Calculated properties

SevenNet-l3i5 (machine-learned potential) predicts that the (11-20) facet of chromium(III) phosphide (CrP) (P63/mmc, #194) (9.1 Å thick layer) has a specific surface energy of 1.21 J/m2.

PBE gives the MoTiNH (11-20) surface (R3m, #160) (4.4 Å thick layer) a specific surface energy of 2.22 J/m2.

PBEsol predicts that the ZrBaPI (11-20) surface (R3m, #160) (4.1 Å thick layer) has a specific surface energy of 0.67 J/m2.

r2SCAN predicts that the (10-10) surface of Cs5RbCl6 (P-3m1) (12.6 Å film) (remark: doubtful: it includes the strain energy of another functional's geometry) has a specific surface energy of 0.31 J/m2.

PBE predicts that the Al4WTi (010) surface (Amm2, #38) (5.8 Å thick layer) has a specific surface energy of 1.76 J/m2.

PBE gives the B27 titanium monosilicide (100) surface (13.1 Å thick layer) a specific surface energy of 2.33 J/m2.

PBEsol predicts that the CdHgSTe (11-20) surface (R3m, #160) (8.7 Å thick layer) has a specific surface energy of 0.19 J/m2.

PET-OMat-S (machine-learned potential) gives the ZnPd2 (010) surface (Pnma, #62) (6.3 Å thick layer) a specific surface energy of 1.30 J/m2.